Calculated properties

Si-C cleavage by NH$_{2}$O⁻(aq) in SiF$_{3}$-CH$_{2}$SiH$_{3}$ (cluster model for SiC or SiCO) (3 added explicit waters, c(etchant) = 1 mol/L, along the associative path) was studied in PBE0-D3(BJ)/SMD//B3LYP-D4 (remark: this method missed its lab check), where its ΔG‡ at 25 °C (maximum rise in G from the reactants or any prior on- or off-path minimum) equals 136.1 kJ mol⁻¹ and its log10 of the reaction rate per bond in 1/s from the Eyring equation at 25 °C with 1 M etchant equals -11.0.
Within ωB97M-V/C-PCM//B3LYP-D4, the aqueous oxidation of the Si-H bond of Si(OH)-H on an edge of a ten-atom cage cut from silicon and capped with H, as on a (100) face (a cluster model of silicon) by peracetic acid with HF (3 explicit H2O added, c(etchant) = 1 mol/L, etchant parts already associated, alternative path other than the lowest, one-step oxidation) (remark: this method missed its lab check; probably too high, as this functional overestimates saddles with a long O-O bond) is found to have a largest free energy barrier at 25 °C measured from the reactants or any preceding minimum of 128.9 kJ mol⁻¹.
Within r2SCAN-D4/SMD//B3LYP-D4, Ge–O bond cleavage in Ge(OH)$_{3}$-OGe(OH)$_{3}$ (a cluster model of GeO$_{2}$) by H$_{3}$PO$_{4}$ in aqueous solution (etchant at 1 mol/L, no additional explicit waters, associative path) (remark: this method missed its lab check) is found to have a largest free energy barrier at 25 °C measured from the reactants or any preceding minimum of 35.9 kJ mol⁻¹ and a log10 of the reaction rate per bond in 1/s from the Eyring equation at 25 °C with 1 M etchant of 6.5.
Within ωB97M-V/C-PCM//B3LYP-D4, Si–O bond cleavage in Si(OH)$_{2}$F-OSi(OH)$_{3}$ (a cluster model of SiO$_{2}$) by HF$_{2}$⁻ in aqueous solution (2 added explicit waters, c(etchant) = 1 mol/L, along the associative path) (remark: this method missed its lab check) is found to have a largest free energy barrier at 25 °C measured from the reactants or any preceding minimum of 40.5 kJ mol⁻¹ and a log10 of the reaction rate per bond in 1/s from the Eyring equation at 25 °C with 1 M etchant of 5.7.
Within ωB97M-V/C-PCM//B3LYP-D4, Si(OH)$_{3}$–GeH$_{3}$ + H2O (aqueous Si–Ge cleavage assisted by H$_{3}$PO$_{4}$, SiGe cluster model) (3 added explicit waters, c(etchant) = 1 mol/L, along the associative path) (remark: this method missed its lab check; ωB97M-V's barriers for Ge and SiGe are far above those from measured etch rates) is found to have a largest free energy barrier at 25 °C measured from the reactants or any preceding minimum of 86.7 kJ mol⁻¹ and a log10 of the reaction rate per bond in 1/s from the Eyring equation at 25 °C with 1 M etchant of -2.4.
Within ωB97M-V/C-PCM//B3LYP-D4, the HF-mediated cleavage, with HCl, of the Si–O bond in the SiO_xN_y cluster Si(NH$_{2}$)(OH)$_{2}$–OSiH$_{3}$ in aqueous solution (3 extra explicit H2O, [preassociated etchant] = 1 M, associative mechanism) (remark: this method missed its lab check; probably overstates the barrier, as another protonated group would leave first) is found to have a largest free energy barrier at 25 °C measured from the reactants or any preceding minimum of 31.1 kJ mol⁻¹ and a log₁₀(k$_{TST}$/s⁻¹) per bond (25 °C, [preassociated etchant] = 1 M) of 7.3.
cleavage of the B-N bond of the cluster B(NH$_{2}$)(OH)-NHB(NH$_{2}$)$_{2}$ (BN model) by water with H$_{3}$PO$_{4}$ participating, in aqueous media (3 additional explicit H₂O, etchant at 1 mol L⁻¹, alternative pathway (associative) rather than the lowest found) was studied in PBE0-D3(BJ)/SMD//B3LYP-D4 (remark: this method missed its lab check), where its largest free energy barrier at 25 °C measured from the reactants or any preceding minimum equals 40.1 kJ mol⁻¹.
Within ωB97M-V/C-PCM//B3LYP-D4, hydrolysis of the Si–N bond in the silicon nitride cluster model SiF$_{3}$-N(SiH$_{3}$)$_{2}$ by water in aqueous solution (pure water, 6 explicit water molecules added, associative alternative to the lowest pathway identified) (remark: this method missed its lab check; ωB97M-V's Si-N barriers are far below those from measured etch rates) is found to have a largest free energy barrier at 25 °C measured from the reactants or any preceding minimum of 42.7 kJ mol⁻¹.
the aqueous-phase oxidation of SiF-Si at its Si-Si bond (corner site, H-passivated Si10 cluster, (111) model) by H$_{2}$O$_{2}$ with HF (3 extra explicit H2O, preassociated etchant at 1 mol/L, multistep oxidation) was studied in r2SCAN-D4/SMD//B3LYP-D4 (remark: this method missed its lab check), where its largest free energy barrier at 25 °C measured from the reactants or any preceding minimum equals 63.6 kJ mol⁻¹ and its log₁₀(k$_{TST}$/s⁻¹) per bond (25 °C, [preassociated etchant] = 1 M) equals 1.6.
Within ωB97M-V/C-PCM//B3LYP-D4, the aqueous cleavage of the Si-H bond of SiH-H on an edge of a ten-atom cage cut from silicon and capped with H, as on a (100) face (a cluster model of silicon) by F⁻ with NH4⁺ (3 further explicit waters, etchant at 1 mol/L, its parts already together, direct path with no adduct) (remark: this method missed its lab check; a lower path may exist) is found to have a largest free energy barrier at 25 °C measured from the reactants or any preceding minimum of 102.0 kJ mol⁻¹ and a log₁₀(k$_{TST}$/s⁻¹) per bond (25 °C, [preassociated etchant] = 1 M) of -5.1.
Within r2SCAN-D4/SMD//B3LYP-D4, the silicon nitride wet-etch step in which aqueous H$_{3}$O⁺ breaks the Si-N bond of the model cluster SiF$_{3}$-N(SiH$_{3}$)$_{2}$ by acid hydrolysis (1 further explicit water, 1 mol/L etchant, associative path other than the lowest one found) (remark: this method missed its lab check; with so few waters the barrier may be far off; ωB97M-V's Si-N barriers are far below those from measured etch rates) is found to have a largest free energy barrier at 25 °C measured from the reactants or any preceding minimum of 90.2 kJ mol⁻¹.
hydrolysis of the Si–N bond in the silicon nitride cluster model Si(NH$_{2}$)$_{2}$(OH)-NHSiH$_{3}$ by water in aqueous solution (cluster-continuum, 1 added explicit waters, pure H2O, addition–elimination via an adduct) was studied in ωB97M-V/C-PCM//B3LYP-D4 (remark: this method missed its lab check; ωB97M-V's Si-N barriers are far below those from measured etch rates), where its largest free energy barrier at 25 °C measured from the reactants or any preceding minimum equals 80.7 kJ mol⁻¹ and its decadic logarithm of the Eyring–Polanyi rate per bond in s⁻¹ at 25 °C in neat water equals -1.3.
the rupture of the Si–N bond of Si(OH)3-NHSi(OH)3 (a molecular model of silicon nitride) by the HF2⁻ anion together with the NH4⁺ cation in water (extra explicit H2O: 3, etchant: 1 mol/L, preassociated, mechanism: associative, path: alternative to lowest found) was studied in PBE0-D3(BJ)/SMD//B3LYP-D4 (remark: this method missed its lab check; ωB97M-V's Si-N barriers are far below those from measured etch rates), where its largest free energy barrier at 25 °C measured from the reactants or any preceding minimum equals 48.7 kJ mol⁻¹.
Ti–O bond cleavage in Ti(OH)$_{3}$-OTi(OH)$_{3}$ (a cluster model of TiO$_{2}$) by OH⁻ in aqueous solution (hydrolysis in 1 M etchant with 2 extra explicit solvent waters) was studied in ωB97M-V/SMD//B3LYP-D4 (remark: this method missed its lab check; the metal has fewer neighbors than in many solids, so may react far more easily than its film; the metal may hold too few waters; ωB97M-V's barriers on metals are below measured ones; forms with a further bridge, which can be much lower, were left out), where its largest free energy barrier at 25 °C measured from the reactants or any preceding minimum equals 37.1 kJ mol⁻¹ and its log10 of the reaction rate per bond in 1/s from the Eyring equation at 25 °C with 1 M etchant equals 6.3.
Y(OH)$_{2}$(H$_{2}$O)-OSi(OH)$_{3}$ (cluster model of yttrium silicate) undergoing acid hydrolysis of its Y-O bond by H$_{3}$O⁺ in water (hydrolysis in 1 M etchant with 3 extra explicit solvent waters) was studied in r2SCAN-D4/SMD//B3LYP-D4 (remark: this method missed its lab check; the metal has fewer neighbors than in many solids, so may react far more easily than its film; the metal may hold too few waters; ωB97M-V's barriers on metals are below measured ones; forms with a further bridge, which can be much lower, were left out), where its largest free energy barrier at 25 °C measured from the reactants or any preceding minimum equals 45.8 kJ mol⁻¹ and its log10 of the reaction rate per bond in 1/s from the Eyring equation at 25 °C with 1 M etchant equals 4.8.
the oxidative attack of H$_{2}$O$_{2}$ on the Si–Ge bond of the SiH$_{2}$(GeH$_{3}$)–GeH$_{3}$ cluster model of SiGe in water (4 additional explicit water molecules, 1 M etchant, single-step oxidation) was studied in PBE0-D3(BJ)/SMD//B3LYP-D4 (remark: this method missed its lab check; ωB97M-V's barriers for Ge and SiGe are far above those from measured etch rates), where its largest free energy barrier at 25 °C measured from the reactants or any preceding minimum equals 112.8 kJ mol⁻¹ and its log10 of the reaction rate per bond in 1/s from the Eyring equation at 25 °C with 1 M etchant equals -7.0.
Within r2SCAN-D4/SMD//B3LYP-D4, the aqueous cleavage of the B-O bond of B(OH)F-OSi(OH)3 (a cluster model of borosilicate glass) by HO2⁻ (keeping its O-O bond) (3 further explicit waters, etchant at 1 mol/L, an alternative to the lowest path found, associative path) (remark: this method missed its lab check) is found to have a largest free energy barrier at 25 °C measured from the reactants or any preceding minimum of 80.2 kJ mol⁻¹.
Within LC-ωPBE-D3(BJ)/SMD//B3LYP-D4, the breaking of the Si-N bond by HF$_{2}$⁻(aq) in SiN_x modeled as the cluster SiF$_{3}$-NHSiH$_{3}$ (2 additional explicit H₂O, etchant at 1 mol L⁻¹, alternative pathway (associative) rather than the lowest found) (remark: this method missed its lab check; ωB97M-V's Si-N barriers are far below those from measured etch rates) is found to have a largest free energy barrier at 25 °C measured from the reactants or any preceding minimum of 34.4 kJ mol⁻¹.
Within PBE0-D3(BJ)/SMD//B3LYP-D4, titanium–oxygen bond rupture by H$_{2}$O$_{2}$ in water, with the oxygen–oxygen bond preserved, for the TiF$_{3}$–OSi(OH)$_{3}$ cluster representing titanium silicate (3 additional explicit water molecules, 1 M etchant, alternative to the lowest pathway found, incoming group binds to the metal first) (remark: this method missed its lab check; the metal has fewer neighbors than in many solids, so may react far more easily than its film; the metal may hold too few waters; ωB97M-V's barriers on metals are below measured ones; forms with a further bridge, which can be much lower, were left out) is found to have a largest free energy barrier at 25 °C measured from the reactants or any preceding minimum of 24.8 kJ mol⁻¹.
oxidation of the Ge-Ge bond of cluster-model germanium, Ge(OH)$_{3}$-GeH$_{3}$, by H$_{2}$O$_{2}$ with added NH$_{3}$ in water (3 extra explicit H2O, preassociated etchant at 1 mol/L, multistep oxidation) was studied in r2SCAN-D4/SMD//B3LYP-D4 (remark: this method missed its lab check; ωB97M-V's barriers for Ge and SiGe are far above those from measured etch rates), where its largest free energy barrier at 25 °C measured from the reactants or any preceding minimum equals 47.2 kJ mol⁻¹ and its log₁₀(k$_{TST}$/s⁻¹) per bond (25 °C, [preassociated etchant] = 1 M) equals 4.5.
wet-chemical oxidation of the Si-Si bond in the native-oxide-on-silicon model cluster SiH(OSiH$_{3}$)(SiH$_{3}$)-SiH$_{3}$ by aqueous H$_{2}$O$_{2}$ containing HCl (one-step oxidation by 1 molar preassociated etchant with 3 added explicit waters) was studied in r2SCAN-D4/SMD//B3LYP-D4 (remark: this method missed its lab check), where its largest free energy barrier at 25 °C measured from the reactants or any preceding minimum equals 80.8 kJ mol⁻¹ and its log₁₀(k$_{TST}$/s⁻¹) per bond (25 °C, [preassociated etchant] = 1 M) equals -1.4.
Within ωB97M-V/C-PCM//B3LYP-D4, the breaking of the Si-N bond by F⁻(aq) in silicon nitride modeled as the cluster SiF$_{3}$-NHSiH$_{3}$ (2 additional explicit H₂O, etchant at 1 mol L⁻¹, alternative pathway (associative) rather than the lowest found) (remark: this method missed its lab check; ωB97M-V's Si-N barriers are far below those from measured etch rates) is found to have a largest free energy barrier at 25 °C measured from the reactants or any preceding minimum of 45.0 kJ mol⁻¹.
Within ωB97M-V/SMD//B3LYP-D4, the Sc–O cleavage reaction Sc(OH)$_{2}$(H$_{2}$O)–OSi(OH)$_{3}$ + HF + H$_{3}$O⁺ in water (scandium silicate cluster model) (extra explicit H2O: 3, etchant: 1 mol/L, preassociated, pathway: metal binds incoming ligand first) (remark: this method missed its lab check; the metal has fewer neighbors than in many solids, so may react far more easily than its film; the metal may hold too few waters; ωB97M-V's barriers on metals are below measured ones; forms with a further bridge, which can be much lower, were left out) is found to have a largest free energy barrier at 25 °C measured from the reactants or any preceding minimum of 51.7 kJ mol⁻¹ and a log₁₀(k$_{TST}$/s⁻¹) per bond (25 °C, [preassociated etchant] = 1 M) of 3.7.
OH⁻-induced cleavage of the Si-C bond of SiF$_{3}$-CH$_{2}$OH in water (cluster model of an as-deposited or plasma-treated low-k film) (3 additional explicit H₂O, etchant at 1 mol L⁻¹, alternative pathway (associative) rather than the lowest found) was studied in r2SCAN-D4/SMD//B3LYP-D4 (remark: this method missed its lab check), where its largest free energy barrier at 25 °C measured from the reactants or any preceding minimum equals 127.4 kJ mol⁻¹.
the aqueous oxidation of the Si-Sb bond of SiH2(OH)-SbH2 (a cluster model of antimony-doped silicon) by H2O2 with HF (one-step oxidation by 1 molar preassociated etchant with 3 added explicit waters) was studied in PBE0-D3(BJ)/SMD//B3LYP-D4 (remark: this method missed its lab check), where its largest free energy barrier at 25 °C measured from the reactants or any preceding minimum equals 81.0 kJ mol⁻¹ and its log₁₀(k$_{TST}$/s⁻¹) per bond (25 °C, [preassociated etchant] = 1 M) equals -1.4.
Within PBE0-D3(BJ)/SMD//B3LYP-D4, Sc-O bond breaking by HF(aq) plus H$_{3}$O⁺(aq) in Sc$_{2}$O$_{3}$ modeled as a ScCl$_{2}$(H$_{2}$O)-OSc(OH)$_{2}$(H$_{2}$O) cluster (extra explicit H2O: 3, etchant: 1 mol/L, preassociated, pathway: metal binds incoming ligand first) (remark: this method missed its lab check; the metal has fewer neighbors than in many solids, so may react far more easily than its film; the metal may hold too few waters; ωB97M-V's barriers on metals are below measured ones; forms with a further bridge, which can be much lower, were left out) is found to have a largest free energy barrier at 25 °C measured from the reactants or any preceding minimum of 46.0 kJ mol⁻¹ and a log₁₀(k$_{TST}$/s⁻¹) per bond (25 °C, [preassociated etchant] = 1 M) of 4.7.
Within LC-ωPBE-D3(BJ)/SMD//B3LYP-D4, the cleavage of the Si–Si bond in the Si cluster model SiF$_{3}$-SiH$_{2}$OH by aqueous F⁻ (3 added explicit waters, c(etchant) = 1 mol/L, along the associative path) (remark: this method missed its lab check) is found to have a largest free energy barrier at 25 °C measured from the reactants or any preceding minimum of 100.5 kJ mol⁻¹ and a log10 of the reaction rate per bond in 1/s from the Eyring equation at 25 °C with 1 M etchant of -4.8.
Within ωB97M-V/SMD//B3LYP-D4, the aqueous cleavage of the Si-N bond of Si(SiH3)(NH2)2-NHSiH3 (a cluster model of silicon-rich nitride) by HF with H3O⁺ (3 extra explicit water molecules, etchant 1 M with components pre-complexed, second non-lowest alternative, associative route) (remark: this method missed its lab check; rough, as a constrained structure stands in for a saddle; ωB97M-V's Si-N barriers are far below those from measured etch rates) is found to have a largest free energy barrier at 25 °C measured from the reactants or any preceding minimum of 41.3 kJ mol⁻¹.
Within r2SCAN-D4/SMD//B3LYP-D4, the aqueous cleavage of the Si-Ge bond of Si(OH)-Ge at a corner of a ten-atom cage cut from silicon and capped with H, as on a (111) face, with Si elsewhere (a cluster model of SiGe) by HF (3 added explicit waters, c(etchant) = 1 mol/L, along the associative path) (remark: this method missed its lab check; rough, as its top isn't a saddle; ωB97M-V's barriers for Ge and SiGe are far above those from measured etch rates) is found to have a largest free energy barrier at 25 °C measured from the reactants or any preceding minimum of 62.6 kJ mol⁻¹ and a log10 of the reaction rate per bond in 1/s from the Eyring equation at 25 °C with 1 M etchant of 1.8.
Ga–N bond cleavage in GaCl$_{2}$(H$_{2}$O)-NH$_{2}$ (a cluster model of GaN) by HCl in aqueous solution (extra explicit H2O: 3, etchant: 1 mol/L, preassociated, pathway: metal binds incoming ligand first) was studied in ωB97M-V/C-PCM//B3LYP-D4 (remark: this method missed its lab check; the metal has fewer neighbors than in many solids, so may react far more easily than its film; the metal may hold too few waters; ωB97M-V's barriers on metals are below measured ones), where its largest free energy barrier at 25 °C measured from the reactants or any preceding minimum equals 41.4 kJ mol⁻¹ and its log₁₀(k$_{TST}$/s⁻¹) per bond (25 °C, [preassociated etchant] = 1 M) equals 5.5.
the SnF$_{3}$-NHSn(OH)$_{3}$ + HF/H$_{3}$O⁺ reaction (aq, Sn–N cleavage, cluster model of oxidized Sn nitride surface) (extra explicit H2O: 3, etchant: 1 mol/L, preassociated, pathway: metal binds incoming ligand first) was studied in PBE0-D3(BJ)/SMD//B3LYP-D4 (remark: this method missed its lab check; the metal has fewer neighbors than in many solids, so may react far more easily than its film; the metal may hold too few waters; ωB97M-V's barriers on metals are below measured ones; forms with a further bridge, which can be much lower, were left out), where its largest free energy barrier at 25 °C measured from the reactants or any preceding minimum equals 98.1 kJ mol⁻¹ and its log₁₀(k$_{TST}$/s⁻¹) per bond (25 °C, [preassociated etchant] = 1 M) equals -4.4.
Within PBE0-D3(BJ)/SMD//B3LYP-D4, the cleavage of the Si–N bond in the cluster model Si(OSiH$_{3}$)$_{2}$(NH$_{2}$)–NHSiH$_{3}$ of silicon oxynitride by two HF in water (3 extra explicit H2O, [preassociated etchant] = 1 M, associative mechanism) (remark: this method missed its lab check; probably overstates the barrier, as another protonated group would leave first; rough, as its top isn't a saddle; ωB97M-V's Si-N barriers are far below those from measured etch rates) is found to have a largest free energy barrier at 25 °C measured from the reactants or any preceding minimum of 22.8 kJ mol⁻¹ and a log₁₀(k$_{TST}$/s⁻¹) per bond (25 °C, [preassociated etchant] = 1 M) of 8.8.